Simulation summary

With r2SCAN, we obtain for trigonal Gd4O5 [P-3m1] a density of 7.87 g/cm3, an energy relative to competing phases of 53 meV atom⁻¹ and a crystal binding energy relative to isolated atoms of 6.76 eV atom⁻¹.
Calculations on Be3Zr2O7 [P-421m] with r2SCAN yield a density of 4.84 g/cm3, an energy relative to competing phases of 111 meV atom⁻¹ and a crystal binding energy relative to isolated atoms of 6.80 eV atom⁻¹.
With r2SCAN, we obtain for ZnSi2O5 [Cccm] a density of 2.89 g/cm3, an energy relative to competing phases of 36 meV atom⁻¹ and a crystal binding energy relative to isolated atoms of 5.78 eV atom⁻¹.
Calculations on triclinic Ag4(S2O7)(SO4) [P1] with r2SCAN+rVV10 yield a density of 4.87 g/cm3 and a crystal binding energy relative to isolated atoms of 4.00 eV atom⁻¹.
Calculations on monoclinic NiGa3O3 [C2/m] with r2SCAN yield a density of 6.67 g/cm3, an energy relative to competing phases of 97 meV atom⁻¹, a crystal binding energy relative to isolated atoms of 4.61 eV atom⁻¹ and a DOS(EF) of 0.13 per eV per atom.
With r2SCAN+rVV10, we obtain for orthorhombic BiSbS [Pmmn] a density of 7.18 g/cm3, an energy relative to competing phases of 109 meV atom⁻¹, a crystal binding energy relative to isolated atoms of 2.95 eV atom⁻¹ and a DOS(EF) of 0.32 per eV per atom.
With r2SCAN, we obtain for NiB [Cmcm] a density of 7.31 g/cm3, an energy relative to competing phases of 2 meV atom⁻¹, a crystal binding energy relative to isolated atoms of 5.67 eV atom⁻¹ and a DOS(EF) of 0.26 per eV per atom. In experiments on it, the density is 7.13 g/cm³ (CrB type).
Calculations on orthorhombic Mn5GaN2 [Cmcm] with r2SCAN yield a density of 6.53 g/cm3, an energy relative to competing phases of 18 meV atom⁻¹, a crystal binding energy relative to isolated atoms of 4.00 eV atom⁻¹ and a DOS(EF) of 0.32 per eV per atom.
Calculations on triclinic Sr2MgAlN3 [P-1] with r2SCAN yield a density of 4.15 g/cm3, an energy relative to competing phases of 16 meV atom⁻¹ and a crystal binding energy relative to isolated atoms of 4.40 eV atom⁻¹.
With r2SCAN, we obtain for orthorhombic Ca3Y2Sb4 [Pnma] a density of 4.84 g/cm3, an energy relative to competing phases of 36 meV atom⁻¹ and a crystal binding energy relative to isolated atoms of 4.02 eV atom⁻¹.
With r2SCAN+rVV10, we obtain for LaNbSe4 [P-1] a density of 6.19 g/cm3, an energy relative to competing phases of 75 meV atom⁻¹, a crystal binding energy relative to isolated atoms of 5.09 eV atom⁻¹ and a DOS(EF) of 0.16 per eV per atom.
Calculations on monoclinic PtHf2S5 [C2/m] with r2SCAN+rVV10 yield a density of 6.84 g/cm3, an energy relative to competing phases of 106 meV atom⁻¹ and a crystal binding energy relative to isolated atoms of 5.74 eV atom⁻¹.
With r2SCAN, we obtain for tetragonal K4Ag3NiTe4 [P-42m] a density of 4.90 g/cm3, an energy relative to competing phases of 104 meV atom⁻¹ and a crystal binding energy relative to isolated atoms of 2.79 eV atom⁻¹.
Calculations on InBS3 [C2/c] with r2SCAN+rVV10 yield a density of 3.83 g/cm3, an energy relative to competing phases of 34 meV atom⁻¹ and a crystal binding energy relative to isolated atoms of 4.23 eV atom⁻¹.
With r2SCAN+rVV10, we obtain for cubic KHg4SbTe3 [P-43m] a density of 7.26 g/cm3, an energy relative to competing phases of 107 meV atom⁻¹, a crystal binding energy relative to isolated atoms of 1.80 eV atom⁻¹ and a DOS(EF) of 0.01 per eV per atom.
With r2SCAN, we obtain for tetragonal Ti3Ni4Bi4 [I-42m] a density of 9.36 g/cm3, an energy relative to competing phases of -9 meV atom⁻¹ and a crystal binding energy relative to isolated atoms of 4.09 eV atom⁻¹.
With r2SCAN, we obtain for trigonal Sc2CBr2 [P-3m1] a density of 4.21 g/cm3, an energy relative to competing phases of -56 meV atom⁻¹ and a crystal binding energy relative to isolated atoms of 5.17 eV atom⁻¹.
With r2SCAN, we obtain for rhombohedral Ca3TiO5 [R-3m] a density of 3.15 g/cm3, an energy relative to competing phases of 42 meV atom⁻¹ and a crystal binding energy relative to isolated atoms of 6.10 eV atom⁻¹.
Calculations on orthorhombic ZrNb2C2 [Immm] with r2SCAN yield a density of 7.06 g/cm3, an energy relative to competing phases of 14 meV atom⁻¹, a crystal binding energy relative to isolated atoms of 7.50 eV atom⁻¹ and a DOS(EF) of 0.29 per eV per atom.
With r2SCAN, we obtain for SrInAlO4 [P1] a density of 4.57 g/cm3, an energy relative to competing phases of 108 meV atom⁻¹ and a crystal binding energy relative to isolated atoms of 5.41 eV atom⁻¹.
Calculations on trigonal ZrNbMoS5 [P3] with r2SCAN+rVV10 yield a density of 4.75 g/cm3, an energy relative to competing phases of 61 meV atom⁻¹, a crystal binding energy relative to isolated atoms of 5.60 eV atom⁻¹ and a DOS(EF) of 0.26 per eV per atom.
With r2SCAN+rVV10, we obtain for orthorhombic Al(NO3)2F [Cmcm] a density of 2.52 g/cm3, an energy relative to competing phases of -6 meV atom⁻¹ and a crystal binding energy relative to isolated atoms of 4.37 eV atom⁻¹.
With r2SCAN+rVV10, we obtain for triclinic Ag2BiGeO5 [P-1] a density of 7.09 g/cm3.
With r2SCAN, we obtain for fluorite-type PtGa2 a density of 10.63 g/cm3, an energy relative to competing phases of -44 meV atom⁻¹, a crystal binding energy relative to isolated atoms of 4.42 eV atom⁻¹ and a DOS(EF) of 0.36 per eV per atom.
Calculations on Cs2OsO5 [Fmm2] (no spin) with r2SCAN yield a density of 4.60 g/cm3 and a crystal binding energy relative to isolated atoms of 4.42 eV atom⁻¹.
Calculations on cubic MgNiO2 [Fd-3m] with r2SCAN+U yield a density of 5.18 g/cm3 and an energy relative to competing phases of 12 meV atom⁻¹.
Calculations on Na2NiCoO4 [P2/m] with r2SCAN yield a density of 4.96 g/cm3, an energy relative to competing phases of 4 meV atom⁻¹ and a crystal binding energy relative to isolated atoms of 4.35 eV atom⁻¹.
Calculations on monoclinic Ta2SiO7 [P2/c] with r2SCAN+rVV10 yield a density of 7.01 g/cm3, an energy relative to competing phases of 37 meV atom⁻¹ and a crystal binding energy relative to isolated atoms of 7.22 eV atom⁻¹.
With r2SCAN+rVV10, we obtain for monoclinic YAu3P2 [Cm] a density of 9.66 g/cm3, a crystal binding energy relative to isolated atoms of 4.35 eV atom⁻¹ and a DOS(EF) of 0.234 per eV per atom.
Calculations on tetragonal Zr3BN5 [P4/ncc] with r2SCAN yield a density of 6.46 g/cm3, an energy relative to competing phases of 209 meV atom⁻¹ and a crystal binding energy relative to isolated atoms of 6.75 eV atom⁻¹.
With r2SCAN, we obtain for hexagonal MgPtGa [P6_3/mmc] a density of 9.92 g/cm3, a crystal binding energy relative to isolated atoms of 4.14 eV atom⁻¹ and a DOS(EF) of 0.29 per eV per atom.
With r2SCAN+rVV10, we obtain for orthorhombic Si2O3(CO3) [Pmn2_1] a density of 2.46 g/cm3, an energy relative to competing phases of 133 meV atom⁻¹ and a crystal binding energy relative to isolated atoms of 6.19 eV atom⁻¹.